{"compound": "amorphous InGaZnO4", "system": "In atom (neighbours O at 2.05, 2.07, 2.25, 2.41 and 2.53 Å; nearest metal In at 3.34 Å; 1.97 Å from the defect) at an O vacancy (charge +1; the missing O was bonded to 2 In and 1 Ga; nearest metals In at 1.9 Å, In at 2.0 Å, Ga at 2.6 Å, Ga at 2.7 Å and In at 3.5 Å)", "method": "r²SCAN", "remark": "not checked against measurements; a learned potential made the glass; this method's Ga and In couplings were 30 to 70% too small in two measured radicals; the isotropic part lacks core polarization", "isotropic ¹¹⁵In hyperfine coupling [MHz]": 1684, "principal ¹¹⁵In hyperfine value (smallest in size) [MHz]": 1626, "principal ¹¹⁵In hyperfine value (middle in size) [MHz]": 1631, "principal ¹¹⁵In hyperfine value (largest in size) [MHz]": 1794}
{"compound": "dried a-SiO2 with strained, exposed Si atoms and 1.4 free OH groups per nm²", "system": "surface O atom (bonded to H and Si; 0.3 Å below the surface's top heavy atom; one of 2 alike)", "method": "r2SCAN on r2SCAN+rVV10 geometries", "remark": "one small patch, and a learned potential made the glass; the surface is metastable, as it has a lower form", "Bader charge of O (ground state) [e]": -1.46, "Bader charge of O (with the core hole, counting its charge) [e]": -0.84}